Calculated properties

PBE0 predicts that SrZrO3 [Pnma] has an ε∞ of 4.00, a frequency of the lowest Γ-point optical mode of 94 cm^-1 and a maximum zone-center phonon frequency with LO-TO splitting of 799 cm^-1.

r2SCAN gives AcSb [Fm-3m] a volume of 39.4 Å³/atom.

r2SCAN gives BaCaO2 [Pnma] a volume of 17.6 Å³/atom.

r2SCAN predicts that the (111) facet of Mn3Pt5 [Cmmm] has a surface energy per unit area of 2.04 J/m2.

r2SCAN gives Y4Ti3O12 [P-1] a mass per unit volume of 4.96 g/cm^3, a formation energy ΔEcp relative to the most competing phases of 47 meV/atom and a cohesive energy of 7.05 eV per atom.

r2SCAN predicts that Sr3Lu4O9 [R32] has a mass per unit volume of 7.50 g/cm^3, a formation energy ΔEcp relative to the most competing phases of 68 meV/atom and a cohesive energy of 6.50 eV per atom.

HSE06 with spin-orbit coupling gives KCuSe2 [Pmmm] an energy gap Eg from HSE06 with spin-orbit interaction of 0.00 eV and a topologically nontrivial band gap calculated with HSE06 of 0.00 eV.

HSE06 with spin-orbit coupling where it matters, over all directions predicts that Ag2HgSnTe2Se2 [C2] (carriers: electrons) has a conduction-band effective mass of 0.08 m_0.

HSE06 gives Pb3Dy14S24 [C2] (remark: without LO-TO splitting) an ω_max(Γ) of 327 cm^-1.

r2SCAN+U predicts that MnSn(PO4)2 [P2_1/m] has a net spin moment of 0.00 μB per atom.

r2SCAN predicts that Ag2HgSiSe2S2 [C2] has a volume of 23.9 Å³/atom.

r2SCAN+rVV10 gives the (100) facet of PbAl2Te4 [P4/nbm] an ionization energy of 5.91 eV.

r2SCAN gives monoclinic Ga2Se3 a mass per unit volume of 4.95 g/cm^3, a formation energy ΔEcp relative to the most competing phases of -21 meV/atom and a cohesive energy of 3.36 eV per atom. Measurements on Ga2Se3 (phase not stated) find a cohesive energy of 3.37 eV per atom (heats of formation).

r2SCAN+rVV10 gives the (100) facet of Li2MgTiO4 [I-4m2] a surface energy per unit area of 0.94 J/m2.

r2SCAN gives Ba2Zn2Sb2O [P6_3/mmc] a phonon thermal conductivity κph in the direction where it is highest, from the Boltzmann equation with r2SCAN at 300 K of 3.19 W/m·K.

PBEsol predicts that MgHf4N5 [I4/m] has a shear modulus μ of 182 GPa and a modulus of elasticity of 441 GPa.